With r2SCAN ΔSCF on r2SCAN+rVV10 geometries, we obtain for a W atom (in C2H5F4W; bonded to 4 F and C, and to O of the surface) of the adsorbed product of the step O-WF5* + BEt3 → O-WEtF4* + BEt2F (earlier: WF6 binds at O-H and loses F as HF) on α-cristobalite SiO2(101) surface with 4.9 single silanol groups per nm² (surface coverage 0.61 nm⁻²) (remark: its lab check passed, but had no case like this; its calibration, in a metal, may not carry over; the product may have lower forms; less sure, as electrons probably drifted into a level that the hole pulls down; functionals disagree widely; less sure for a transition metal in a compound) a core-level W 4f7/2 binding energy (from the vacuum level of the adsorbate-free surface, calibrated to one measured line) of 42.83 eV.

With r2SCAN+rVV10, we obtain for perovskite LaScO3 ((001) film at +3% biaxial strain, space group P21/m, pseudocubic axes a ≤ b) (remark: this method missed its lab check; r2SCAN+rVV10 missed a lab check of how strain shifts anatase's soft mode) a soft-mode frequency along a of 121 cm-1, a soft-mode frequency along b of 96 cm-1, a soft-mode frequency along c of 156 cm-1, a soft-mode share of the ionic permittivity along a of 0.55, a soft-mode share of the ionic permittivity along b of 0.11 and a soft-mode share of the ionic permittivity along c of 0.48.

With CCSD(T)//ωB97X-D3(BJ), we obtain for dissociative electron capture by CF3CH=CHF in the gas phase to give CHFCHCF2⁻ and atomic fluorine (parent molecule: (E)-1,3,3,3-tetrafluoropropene) (remark: not checked against measurements) a thermochemical threshold energy at 0 K of 4.11 eV.

Calculations on Ru on Co's site in CoSi (space group P213) with r2SCAN (remark: not checked against measurements) yield a formation energy relative to that of Ru's most stable site (extreme Co-rich limit, where a native defect costs no energy) of 0.00 eV, a formation energy relative to that of Ru's most stable site (extreme Si-rich limit, where a native defect costs no energy) of 0.00 eV and a formation energy relative to that of Ru's most stable site (chemical potentials midway between their two extremes) of 0.00 eV.